Calculated properties

O_i near the a-Al₂O₃/a-In₃GaZn₂O₈ interface, interface 1, 0.3 Å into a-Al₂O₃, charge 0: bonded to 3 Al, charge -2: bonded to 3 Al + 1 In by DFT-r2SCAN (remark: one site in one model; shallow levels aren't counted; the defect moves or rebonds away from this site) → energetically favored charge state with the Fermi level at the top of the valence band of amorphous In₃GaZn₂O₈ 0.00 e, stable charge state with the Fermi level at the conduction band minimum of a-In₃GaZn₂O₈ -2 e